First-principles data

| crystal | space group | case | method | result |
|---|---|---|---|---|
| orthorhombic ReCsO4 | - | - | r2SCAN | average phonon frequency of the Cs atoms 57 cm^-1; average phonon frequency of the Re atoms 186 cm^-1; average phonon frequency of the O atoms 443 cm^-1 |
| Ca2Cu2HfS5 | C2/m | at 300 K | r2SCAN | lattice thermal conductivity (κ_l) along [100] 1.3 W m⁻¹ K⁻¹; κ_lat (b axis) 2.8 W m⁻¹ K⁻¹; lattice thermal conductivity along the c axis 1.2 W m⁻¹ K⁻¹ |